Pb4SnS4Se (#12), neutral interstitial O atom (O_i), 30-atom cell, from the pure elements by TPSS (remark: doubtful: it includes the strain energy of another functional's geometry) => formation energy -0.27 eV
α-ThSi2-type CaSi2, Hf substitutional on Ca (HfCa), 1 in 10 by r²SCAN => lattice constant a 4.246 Å, lattice constant c 13.35 Å, mean distance from the doped site to its 12 nearest neighbours 3.085 Å, change in volume per atom -2.021 %
Y2C electride (#166), (11-20) surface plane, 7.1 Å film by r²SCAN => density of states within about 0.2 eV of the Fermi level 0.719 states/eV per atom
CrCu8 (#139), (001) surface plane, 5.4 Å film by r²SCAN => mean distance to the nearest neighbour 2.499 Å, distance between the film's outermost nuclei 3.989 Å, shortest distance between two atoms 2.469 Å
Ta2Cr (#139), Ti substitutional on Cr (TiCr), 1 in 9 by r²SCAN => lattice constant a 3.142 Å, lattice constant c 9.742 Å, mean distance from the doped site to its 8 nearest neighbours 2.735 Å, change in volume per atom 1.269 %
NaMoF6 (Fm-3m), (001) surface, 12.6 Å film by HSE => net magnetic moment 0.12 μB per atom
In4Al2N3P3 (#8), neutral vacant In site (VIn) (next to 3 N and 1 P), 36-atom cell, from the pure elements by PET-OMat-S (machine-learned potential) => formation energy 2.90 eV
SrNiGe2 (#166), (11-20) surface plane, 6.0 Å film by DFT-LDA (remark: doubtful) => density of states within about 0.2 eV of the Fermi level 0.581 states/eV per atom
Cs2BiF6 (#164), neutral vacant F site (VF), 27-atom cell, from the pure elements by r²SCAN (remark: doubtful: the cells may differ in a second way, such as a distortion that only some of them made, so their differences needn't come from the stated change) => formation energy 1.40 eV
CsRbPb2Bi2 (#44), (010) surface plane, 7.0 Å film by GGA-PBEsol => electron affinity 3.05 eV
PuPt2 (#227), Co substitutional on Pt (CoPt), 1 in 16 by PET-OMat-S (machine-learned potential) => substitution energy 0.97 eV
MoCrAs4 (#8) by HSE => formation energy -0.06 eV per atom
CaPtGa (#187), (11-20) surface plane, 10.7 Å film by HSE => density of states within about 0.2 eV of the Fermi level 0.461 states/eV per atom
CdBr2, Zn substitutional on Cd (ZnCd) in a sheet, 1 in 12 by SG4 => electron affinity 3.64 eV
In2GaAs2Sb (#119), (100) surface plane, 6.4 Å film by r²SCAN => ionization potential 4.77 eV
RbMgRhCl6 (P312), (11-20) surface, 12.5 Å film by HISS => calculated smallest direct gap 3.421 eV
Y2ScAlN4 (#12), Sr substitutional on Y (SrY), 1 in 8 by SevenNet-0 (machine-learned potential) => substitution energy 2.58 eV
InSnBi (P3m1), neutral Sn-on-Bi antisite, 27-atom cell by OFR2 => density of states within about 0.4 eV of the Fermi level 0.547 states/eV per atom
Mg3CdZn3O7 (#8), neutral vacant Mg site (VMg) (site 1 of 3), 28-atom cell by vdW-DF2 => largest spin moment on one atom 0.464 μB
RbFeSe2 (C2/c), neutral Se vacancy, 32-atom cell, from the pure elements by r2SCAN+rVV10 (remark: doubtful: it includes the strain energy of another functional's geometry) => formation energy 2.12 eV
Ba2H3I (P-3m1), neutral I vacancy, 24-atom cell by r2SCAN0 (remark: doubtful: a hybrid seldom loses a moment, so this one has probably kept a false state from its start) => calculated widest gap near the Fermi level 1.857 eV, calculated gap between filled and empty levels 0.000 eV, net spin moment of the cell 0.000 μB, largest spin moment on one atom 0.000 μB
CrSbSe3 (Pnma), Ni substituting for Cr, 1 in 8 by GGA-PBEsol => substitution energy 0.89 eV
NbCoB2 (#62), (010) surface plane, 7.9 Å film by r2SCAN+rVV10 => work function 4.56 eV
Li2CoGeS4 (#7), Cu substitutional on Co (CuCo), 1 in 4 by DFT-LDA => net spin moment of the cell 9.998 μB, largest spin moment on one atom 2.208 μB
Au6In2Sn (#12), neutral In-on-Au antisite defect (InAu) (next to 5 Au, 4 In and 1 Sn), 27-atom cell, from the pure elements by DFT-LDA (remark: doubtful: it includes the strain energy of another functional's geometry) => formation energy -0.07 eV
PtCuTe4 (#10), neutral vacant Cu site (VCu), 48-atom cell, from the pure elements by HSE (remark: doubtful: it includes the strain energy of another functional's geometry) => formation energy 0.70 eV
Pb5SSe3Te (Cm), neutral Pb-on-Se antisite (site 1 of 3), 30-atom cell, from the pure elements by GGA-PBEsol (remark: doubtful) => formation energy 2.47 eV
Ca6Mg5Al (#12), neutral vacant Ca site (VCa) (next to 1 Al, 6 Ca and 7 Mg), 24-atom cell by rev-vdW-DF2 => density of states within about 0.4 eV of the Fermi level 0.794 states/eV per atom
Sc2TaNbO8 (#5), neutral vacant O site (VO) (site 2 of 4), 24-atom cell by sX-LDA => calculated widest gap near the Fermi level 3.429 eV, calculated gap between filled and empty levels 1.237 eV
La5AgZn4 (#123) by GGA-PBEsol => bulk modulus 54 GPa
Ga7AlAs7Sb (R3m), neutral Sb-on-As antisite (site 3 of 7), 48-atom cell, from the pure elements by optB86b-vdW (remark: doubtful: it includes the strain energy of another functional's geometry) => formation energy 0.85 eV
Sn4SeS3Te4 (#8) by r²SCAN (remark: doubtful: it includes the strain energy of another functional's geometry) => energy of mixing from SnSTe and SnSeTe in the P21/m structure 0.513 meV/atom